Calculated properties

| compound | system | theory | remark | electronic adsorption energy ΔE_ads, exothermic negative [eV] |
|---|---|---|---|---|
| SiMe3(NHSiMe3) adsorbed on bare rutile TiO2(110) | coverage 0.87 per nm², intact | r2SCAN+rVV10 | not checked against measurements; depends on the slab's thickness | -1.39 |